Computed values

crystal; symmetry; system; theory; remark; result
Rb₂BiInS₄; P2/c; -; r2SCAN+rVV10; -; "elastic shear modulus 25 GPa; modulus of elasticity 64 GPa"
Fe₅Pt₄Au; P4/nmm; -; r2SCAN meta-GGA; -; calculated band gap 0.00 eV
TlInTeO6; P-421m; (110) surface; r2SCAN+rVV10; -; surface energy per unit area 1.25 J/m2
Rb₆Cu₃MnTa₂Se₄S₈; Fddd; -; HSE06 hybrid DFT; -; "calculated E_g (direct) 0.95 eV; calculated band gap in the presence of spin-orbit coupling 0.93 eV"
Zn23GaCr7TaN32; Cm; -; r2SCAN meta-GGA; -; ΔE_f -0.32 eV/atom
CuV₂O₆ (copper(II) metavanadate); I4̄2d; (100) face; r2SCAN meta-GGA; may be polar; surface energy per unit area 0.93 J/m2
MgZn₂Be₃S₆; Pna2₁; -; r2SCAN, without spin-orbit coupling, over all directions; -; effective mass of electrons 0.66 m_0
ordered Ba₀.₁Ca₀.₉Ir₂; P3̄m1; -; r2SCAN meta-GGA; -; volume per atom 17.9 Å3/atom